Computed values

Compound & Space group & Functional & Result \\
\hline
CsAuO$_{2}$ & #122 & DD-r²SCANH with spin-orbit coupling & calculated band gap 5.11 eV \\
SrFeO4 & I41/a & r²SCAN & largest atomic moment 1.27 μB; magnetisation 0.00 T; lead of parallel spins over the best other order -10 meV per magnetic atom \\